Simulation summary

LAK on r2SCAN geometries predicts that an O atom (bonded to 2 In and 1 Zn; 3.81 Å from the defect) at interstitial H (charge +1; as a hydroxyl; nearest metals Ga at 2.4 Å, In at 2.5 Å, In at 2.7 Å, In at 2.9 Å and In at 3.0 Å) in InGaZnO4 in the amorphous phase (remark: such values missed their lab check; a learned potential made the glass) has a C_Q (e²qQ/h) of ¹⁷O of 4.57 MHz.
r2SCAN+rVV10//PBE0-D3(BJ) predicts that the gas-phase reaction CH2C(OH)CHCO → CH2C(O)CHCO + H (remark: not checked against measurements) has a ΔH_r(T = 298 K) of 315.5 kJ/mol.
r2SCAN ΔSCF on r2SCAN+rVV10 geometries predicts that a C atom (bonded to 3 H and N; C-N 1.47 Å; one of 5 alike) of intact adsorbed ZrCp(NMe2)3 on bare α-Al2O3(0001) (coverage 0.73 per nm²) (remark: not checked against measurements; partly dissociated, with a bond stretched by over 18%; at best metastable, as a reacted form is lower) has a carbon 1s binding energy minus that of carbon bonded to 3 hydrogen atoms and one nitrogen atom in gaseous ZrCp(NMe2)3 of -0.35 eV, an initial-state part of the C 1s shift (relative to C bonded to 3 H and N in gaseous ZrCp(NMe2)3) of 0.47 eV and a final-state (screening) part of the C 1s shift (relative to C bonded to 3 H and N in gaseous ZrCp(NMe2)3) of -0.82 eV.
rev-vdW-DF2 predicts that NH3 adsorbed on the Pt(111) surface has a smallest bond length between N of the adsorbate and Pt of the surface of 2.12 Å and a d(N–H) in the adsorbate of 1.02 Å.
r2SCAN+rVV10 gives a single Ir adatom at an A step (with a square microfacet), with Mg in every second site of its edge, of Ir(111) (remark: this method missed its lab check on metal adatoms; the added element's arrangement is assumed; one such structure, met by chance) an adsorption energy from the free atom, once it has entered or rearranged the surface of -8.185 eV.
HSE06 on r2SCAN geometries gives an O atom (bonded to 1 In and 2 Ga; 3.12 Å from the defect) at interstitial H (charge -1; as a hydroxyl; nearest metals Ga at 2.5 Å, Ga at 2.5 Å, Ga at 2.7 Å, Ga at 3.0 Å and Ga at 3.1 Å) in non-crystalline In-Ga oxide of metal composition In:Ga = 1:5 (remark: such values missed their lab check; a learned potential made the glass; metals trap two of the electrons, and in HSE06 such forms are almost never as stable as charge +1; includes a lasting rearrangement of the glass; the sign means little, as η is near 1) a C_Q (e²qQ/h) of ¹⁷O of 5.30 MHz.
PBE0-D3(BJ)//ωB97X-D3(BJ) predicts that the ionizing collision of an electron with a free GeF3Br molecule producing GeF3 + Br⁺ + 2e (remark: not checked against measurements) has a reaction threshold energy from thermochemistry at 0 K of 15.11 eV.
r2SCAN gives an O atom (bonded to 2 In and 2 Zn; 2.56 Å from the defect) at an O vacancy (charge +2; the missing O was bonded to 1 In and 3 Zn; nearest metals Zn at 1.9 Å, In at 2.6 Å, Zn at 2.7 Å, Zn at 2.7 Å and Zn at 3.1 Å) in amorphous In-Zn oxide (In:Zn = 1:3) (remark: not checked against measurements; a learned potential made the glass; without the cell's charged background, about 0.2 eV higher per unit of positive charge; with the core hole its sign may differ) an O 1s binding energy shift without final-state effects, relative to the O average in the defect-free film of 0.57 eV and an initial-state contribution to the O 1s binding energy shift, referenced to the same atom with no defect present of 0.54 eV.